Ti2TaAlC2 (space group P-3m1) by DFT-PBEsol → K0 187 GPa
MgAg2SiTe4 (space group I-42m) by DFT-PBEsol → K0 47 GPa
PdInPb (space group Ima2) by MACE-MPA-0 (machine-learned potential) → K0 63 GPa
ordered ScTiNi4Al0.5Ga1.5 (space group Cm) by SevenNet-0 (machine-learned potential) → K0 136 GPa
Zr4PdAu (space group P4/mmm) by PET-OMat-S (machine-learned potential) → K0 114 GPa
Ti6N2O (space group P-31m) by SevenNet-l3i5 (machine-learned potential) → K0 171 GPa
Co6Pd (space group P-3m1) by EAM (force field) → K0 182 GPa
Ge7Si3C6 (space group Cm) by MACE-MPA-0 (machine-learned potential) → K0 134 GPa
Er2RuAu3Sn2 (space group P-4m2) by PET-OMat-S (machine-learned potential) → K0 80 GPa
ordered Sr0.25Ca0.75PdAg (space group Pmm2) by DFT-r2SCAN → K0 79 GPa
NbSi2C3 (space group Imm2) by PET-OMat-S (machine-learned potential) → K0 190 GPa
Cs3KAg2Sb2 (space group Pm) by DFT-HSE06 → K0 15 GPa